| crystal | space group | system | functional | result |
|---|---|---|---|---|
| diamond (carbon) | - | Cr interstitial (Crᵢ) | DD-RSH-CAM | nearest-neighbour Cr–C distance, charge state +2 1.73 Å; nearest-neighbour Cr–C distance, charge state +1 1.72 Å; nearest-neighbour Cr–C distance, charge state 0 1.71 Å; nearest-neighbour Cr–C distance, charge state -1 1.76 Å; nearest-neighbour Cr–C distance, charge state -2 1.77 Å |
| SrAu₂Sn₂ | #129 | geometry optimized at the r²SCAN level | DFT-PBEsol | ballistic-limit conductance per cross-sectional area, current crossing the (001) plane 0.354 ×10¹⁵ S/m²; ballistic-limit conductance per cross-sectional area, current crossing the (100) plane 0.526 ×10¹⁵ S/m²; ballistic-limit conductance per cross-sectional area, current crossing the (110) plane 0.513 ×10¹⁵ S/m²; ballistic-limit conductance per cross-sectional area, current crossing the (101) plane 0.517 ×10¹⁵ S/m²; ballistic-limit conductance per cross-sectional area, current crossing the (111) plane 0.509 ×10¹⁵ S/m² |